DFT results

Task: estimate the r2SCAN result for RhNi3Fe2 (space group No. 65).
Answer: elastic constant (C11) 270 GPa, elastic constant (C12) 171 GPa, elastic constant (C13) 169 GPa, elastic constant (C22) 261 GPa, elastic constant (C23) 170 GPa and elastic constant (C33) 300 GPa

Task: estimate the r2SCAN result for Np3Tl2LiO12 (space group No. 166).
Answer: electrons per atom (filled shells, Np 5f) 3.5, band centre from the valence band top (filled shells, Np 5f) -2.34 eV, electrons per atom (filled shells, O 2p) 4.4 and band centre from the valence band top (filled shells, O 2p) -2.53 eV

Task: estimate the r²SCAN+U shifted to the HSE06 gap result for Co3(PO4)2·H2O (space group No. 14).
Answer: refractive index at 589 nm (along b) 1.68, refractive index at 589 nm (nearly perpendicular to the ab plane) 1.68 and refractive index at 589 nm (at 7° from a) 1.71

Task: estimate the r²SCAN+rVV10 result for Ba3Te2Se (space group No. 164).
Answer: volume 40.7 Å³ per atom

Q: What does r2SCAN give for Sr2AgAu3 (space group Cm)?
A: The elastic constant (C44) is 21.6 GPa, the elastic constant (C55) is 25.1 GPa, the elastic constant (C66) is 20.5 GPa, the elastic constant (C15) is 10.8 GPa, the elastic constant (C25) is 19.2 GPa and the elastic constant (C35) is 6.4 GPa.

Task: estimate the r2SCAN result for AcCuOsO6 (space group P1).
Answer: electron density of states mass 4.5 m_e, effective density of conduction states at 300 K 2.4e+20 per cm³, distance to the next conduction band of its spin 0.06 eV, hole mass 11 m_e, hole density of states mass 9.9 m_e and effective density of valence states at 300 K 7.8e+20 per cm³

Task: estimate the r2SCAN result for Zn2Au2Sb (space group No. 139).
Answer: states at the Fermi level 0.35 per eV per atom

Q: What does r²SCAN+rVV10 give for Ac3SnN (space group Pm-3m)?
A: The unscreened plasma energy of free electrons is 4.51 eV, the lowest plasmon is 6.75 eV, the sunlight absorbed by an opaque piece is 48 %, the daylight through a 10 nm film is 30 % and the mean interband ε2 from 800 to 2500 nm is 17.

Q: What does r2SCAN give for NiThSi (space group No. 109)?
A: The plasma frequency is 3.03 eV, the rms Fermi velocity is 2.99 ×10⁵ m/s, the resistivity times mean free path is 16.8 ×10⁻¹⁶ Ω m², the lowest plasma frequency is 2.69 eV, the highest plasma frequency is 3.19 eV and the resistivity times mean free path along best axis is 15.0 ×10⁻¹⁶ Ω m².

Q: What does r2SCAN give for Na3Y3HfS8 (space group R-3m)?
A: The hole mass (in the ab plane) is 0.73 m_e and the hole mass (along c) is 3.5 m_e.

Task: estimate the HSE06 result for Pb2NaIO6 (space group No. 14).
Answer: calculated band gap 4.35 eV

Task: estimate the r2SCAN result for FeTiSb (space group No. 62).
Answer: field gradient Vzz (Sb) 3.15 ×10²¹ V/m², field gradient's asymmetry (Sb) 0.46, quadrupole coupling size (Sb) 41.4 MHz and highest NQR line (Sb) 12.0 MHz

Q: What does r2SCAN give for SnVRh2 (space group No. 139)?
A: The shear modulus is 82.4 GPa, the Young's modulus is 216 GPa, the Poisson ratio is 0.31, the density is 10.2 g/cm³, the hydrostatic bulk modulus is 189 GPa and the universal anisotropy index is 1.2.

Q: What does r²SCAN+U+rVV10 give for Cs2SrCrI6 (space group C2/m)?
A: The volume is 44.3 Å³ per atom.

Task: estimate the r2SCAN result for Ti4Nb3Pd (space group Pmmm).
Answer: states at the Fermi level 1.33 per eV per atom

Task: estimate the r2SCAN result for Ga2NiAc (space group No. 65).
Answer: resistivity times mean free path along worst axis 45.7 ×10⁻¹⁶ Ω m²

Task: estimate the r²SCAN+rVV10 result for MgSb4Te7 (space group No. 164).
Answer: hole mass (in the ab plane) 0.17 m_e and hole mass (along c) 0.34 m_e

Q: What does r²SCAN+rVV10 give for C10H18Cl3EuN2O5 (space group No. 2)?
A: The electron density of states mass is 15 m_e, the effective density of conduction states at 300 K is 1.5e+21 per cm³, the distance to the next conduction band of its spin is 0.01 eV, the distance to the conduction bottom of the other spin is 2.95 eV, the hole mass is 7.1 m_e and the hole density of states mass is 7.9 m_e.

Task: estimate the r2SCAN result for RhNb3C (space group No. 63).
Answer: elastic constant (C11) 327 GPa, elastic constant (C12) 195 GPa, elastic constant (C13) 163 GPa, elastic constant (C22) 311 GPa, elastic constant (C23) 163 GPa and elastic constant (C33) 398 GPa

Q: What does r²SCAN+rVV10 give for Cs2AgLuBr6 (space group Fm-3m)?
A: The energy above hull is 0.0 meV/atom, the cohesive energy is 3.62 eV/atom and the density is 5.04 g/cm³.

Q: What does r2SCAN give for GaBa2SbO6 (space group No. 225)?
A: The electrons per atom (filled shells, Sb 5s) is 0.7, the band centre from the valence band top (filled shells, Sb 5s) is -8.07 eV, the electrons per atom (filled shells, Sb 5p) is 1.1, the band centre from the valence band top (filled shells, Sb 5p) is -4.57 eV, the electrons per atom (filled shells, O 2p) is 5.2 and the band centre from the valence band top (filled shells, O 2p) is -1.85 eV.

Q: What does r2SCAN give for KCu4AsS4 (space group P21)?
A: The quadrupole coupling size (As) is 129 MHz and the highest NQR line (As) is 65.0 MHz.

Q: What does r2SCAN give for Ni4Sc3Si4 (space group No. 71)?
A: The electrons per atom (filled shells, Sc 3d) is 1.9, the band centre from the Fermi level (filled shells, Sc 3d) is -2.31 eV, the electrons per atom (filled shells, Ni 3d) is 8.9, the band centre from the Fermi level (filled shells, Ni 3d) is -2.39 eV, the electrons per atom (filled shells, Si 3p) is 3.2 and the band centre from the Fermi level (filled shells, Si 3p) is -3.53 eV.

Q: What does r2SCAN give for CuIr3Y2P4 (space group No. 115)?
A: The states at Fermi level with spin-orbit coupling is 0.40 per eV per atom and the cohesive energy with spin-orbit coupling is 5.47 eV/atom.